1. AuPtHf in P4/mmm: r2SCAN meta-GGA ΔHf -0.9 eV atom⁻¹
2. BaIn2PaBr8 in P2/m: r²SCAN+rVV10 ΔHf -1.5 eV atom⁻¹